Calculated properties

Task: estimate the HSE06 result for Ca2Cd2AsS2Cl (Imm2, no. 44).
Answer: computed VBM–CBM gap 1.30 eV

Experimentally, CdSnO3 (R-3) has a band gap of 3.07 eV (ilmenite).
Task: estimate the RS-DDH result for ilmenite CdSnO3.
Answer: computed VBM–CBM gap 3.33 eV

Measurements on unstrained GeS2 (phase not stated) find a band gap of 3.4 eV.
Q: What does HISS give for GeS2 (P3121, no. 152) (biaxial ε∥ = -0.75%, (0001) plane)?
A: The computed VBM–CBM gap is 3.56 eV.

Task: estimate the r2SCAN result for VCo (Pm-3m).
Answer: computed VBM–CBM gap 0.00 eV

Q: What does MS-PBEl give for BaRu2Sb2 (I4/mmm, no. 139)?
A: The computed VBM–CBM gap is 0.00 eV.

Task: estimate the HSE12s result for Ga4As2BiP (I-4, no. 82) (biaxial ε∥ = +1.6%, (110) plane).
Answer: computed VBM–CBM gap 0.49 eV

Q: What does r2SCAN give for Pd3PtAg4 (C222, no. 21)?
A: The computed VBM–CBM gap is 0.00 eV.

Q: What does HSE06 give for CaHg2Zn2Te5 (R3m, no. 160)?
A: The computed VBM–CBM gap is 1.02 eV.

Q: What does B3LYP give for MgCd2Hg2Te5 (R3m, no. 160) (remark: doubtful: the k-mesh, or the interpolation on it, may be too coarse)?
A: The computed VBM–CBM gap is 1.08 eV.

Task: estimate the HSE06 result for K2SiP2 (Ibam, no. 72).
Answer: computed VBM–CBM gap 1.99 eV

Q: What does HSE06 give for CaYC4 (Cmmm, no. 65) (+3% [001] uniaxial strain, lateral dimensions fixed)?
A: The computed VBM–CBM gap is 0.00 eV.

Task: estimate the HSE06 result for Zr4Ge2CN (P-3m1, no. 164) (in the Zr4Sn2CN lattice).
Answer: computed VBM–CBM gap 0.00 eV

Task: estimate the PBEsol result for TaRh5 (P-62m, no. 189).
Answer: computed VBM–CBM gap 0.00 eV

Q: What does r2SCAN+SOC give for Ba2TiMnSe6 (P-3m1, no. 164) (biaxial ε∥ = +1.5%, (0001) plane) (remark: not the ground state)?
A: The computed VBM–CBM gap is 0.00 eV.

Task: estimate the TASK result for CdCN2 (R-3m) (+3% biaxial strain in the (11-20) plane).
Answer: computed VBM–CBM gap 3.13 eV

Q: What does GW (G₀W₀@r2SCAN) give for Na3PSe4 (Pmn21)?
A: The computed VBM–CBM gap is 3.84 eV.

Task: estimate the HSE06 result for Sc2Se2Te (Immm, no. 71).
Answer: computed VBM–CBM gap 1.45 eV

Q: What does HSE06 give for TiW2NbC4 (Pmm2, no. 25)?
A: The computed VBM–CBM gap is 0.00 eV.

Q: What does HSE06 give for Mg2Hf5Zr3Zn2 (Imm2)?
A: The computed VBM–CBM gap is 0.00 eV.

Q: What does HSE06 give for In3GaAs2P2 (Pmm2, no. 25)?
A: The computed VBM–CBM gap is 0.97 eV.

Q: What does HSE06 give for Ba3GaO4F (I4/mcm, no. 140)?
A: The computed VBM–CBM gap is 5.68 eV.

Task: estimate the r2SCAN+SOC result for La2AsTe (R-3m) (+1% biaxial strain in the (11-20) plane).
Answer: computed VBM–CBM gap 0.00 eV

Task: estimate the r2SCAN+rVV10 result for HfTa3Ga2N2 (P3m1, no. 156).
Answer: computed VBM–CBM gap 0.00 eV

Task: estimate the HSE06 result for Cu3TaS2Te2 (Cmm2, no. 35) (under uniaxial strain of -3% in the [010] direction).
Answer: computed VBM–CBM gap 1.98 eV